Simulation summary

amorphous multicomponent oxide with In, Ga and Zn cations in a mole ratio of 2:1:2, Zn atom (bonded to 4 O; to 5 O without the defect; 3.93 Å from the defect) at an O vacancy (charge 0; the missing O was bonded to 1 In and 2 Ga; nearest metals Ga at 1.6 Å, Ga at 1.6 Å, In at 2.7 Å, Ga at 3.2 Å and Zn at 3.3 Å) / HSE06 on r²SCAN geometries (remark: such values missed their lab check; a learned potential made the glass) / ⁶⁷Zn NMR quadrupolar coupling parameter C_Q -16.4 MHz
a-InGaZnO$_{4}$ cooled at a rate of 3 × 10¹² K/s, Zn atom (bonded to 4 O; to 5 O without the defect; 3.33 Å from the defect) at an O vacancy holding two H (charge +2; as one H on metal and a hydroxyl; the missing O was bonded to 1 In, 1 Ga and 2 Zn; nearest metals Ga at 1.9 Å, Zn at 2.1 Å, Zn at 2.5 Å, In at 2.6 Å and Ga at 3.5 Å) / LAK on r²SCAN geometries (remark: such values missed their lab check; a learned potential made the glass; includes a lasting rearrangement of the glass) / ⁶⁷Zn NMR quadrupolar coupling parameter C_Q 25.8 MHz
amorphous In-Zn oxide (In:Zn = 1:5), Zn atom (bonded to 4 O; 2.46 Å from the defect) at interstitial H (charge -1; as a hydroxyl; nearest metals In at 2.3 Å, Zn at 2.4 Å, Zn at 2.5 Å, Zn at 2.5 Å and Zn at 2.6 Å) / r2SCAN meta-GGA (remark: such values missed their lab check; a learned potential made the glass; metals trap two of the electrons, and in HSE06 such forms are almost never as stable as charge +1) / ⁶⁷Zn NMR quadrupolar coupling parameter C_Q -20.7 MHz / electric field gradient asymmetry parameter 0.82
amorphous In-Ga-Zn oxide (In:Ga:Zn = 4:2:3), Zn atom (bonded to 5 O; 3.08 Å from the defect) at an O vacancy holding one H (charge +1; as H on metal; the missing O was bonded to 3 In and 1 Zn; nearest metals In at 2.1 Å, In at 2.3 Å, Zn at 2.4 Å, In at 2.7 Å and Zn at 3.1 Å) / HSE06 on r²SCAN geometries (remark: such values missed their lab check; a learned potential made the glass; the sign means little, as η is near 1) / ⁶⁷Zn NMR quadrupolar coupling parameter C_Q -12.4 MHz
amorphous multicomponent oxide with In, Ga and Zn cations in a mole ratio of 3:1:2, Zn atom (bonded to 4 O; 2.29 Å from the defect) at an O vacancy holding one H (charge +1; as H on metal; the missing O was bonded to 1 In and 3 Zn; nearest metals Zn at 2.0 Å, In at 2.1 Å, Zn at 2.4 Å, Zn at 2.5 Å and Zn at 3.4 Å) / LAK on r²SCAN geometries (remark: such values missed their lab check; a learned potential made the glass) / ⁶⁷Zn NMR quadrupolar coupling parameter C_Q 36.4 MHz
amorphous In-Ga-Zn oxide (In:Ga:Zn = 1:1:2), Zn atom (bonded to 3 O and 1 H; to 4 O without the defect; 1.72 Å from the defect) at interstitial H (charge -1; as H on metal; nearest metals Zn at 1.7 Å, Zn at 1.7 Å, Zn at 2.7 Å, In at 2.9 Å and Zn at 3.0 Å) / LAK on r²SCAN geometries (remark: such values missed their lab check; a learned potential made the glass; usually not the lowest form at this charge; the sign means little, as η is near 1) / ⁶⁷Zn NMR quadrupolar coupling parameter C_Q -16.2 MHz
amorphous multicomponent oxide with In, Ga and Zn cations in a mole ratio of 2:1:1, Zn atom (bonded to 4 O and 1 H; to 5 O without the defect; 2.07 Å from the defect) at an O vacancy holding one H (charge +1; as H on metal; the missing O was bonded to 1 In, 1 Ga and 1 Zn; nearest metals Ga at 1.7 Å, Zn at 2.1 Å, In at 2.1 Å, In at 3.6 Å and In at 3.8 Å) / HSE06 on r²SCAN geometries (remark: such values missed their lab check; a learned potential made the glass) / ⁶⁷Zn NMR quadrupolar coupling parameter C_Q -16.8 MHz
amorphous multicomponent oxide with In, Ga and Zn cations in a mole ratio of 5:1:3, Zn atom (bonded to 4 O; 3.85 Å from the defect) at an O vacancy (charge 0; the missing O was bonded to 3 In and 1 Ga; nearest metals In at 2.0 Å, In at 2.1 Å, In at 2.3 Å, Ga at 2.6 Å and In at 3.5 Å) / LAK on r²SCAN geometries (remark: such values missed their lab check; a learned potential made the glass; it may ionize in a larger cell; the sign means little, as η is near 1) / ⁶⁷Zn NMR quadrupolar coupling parameter C_Q 12.6 MHz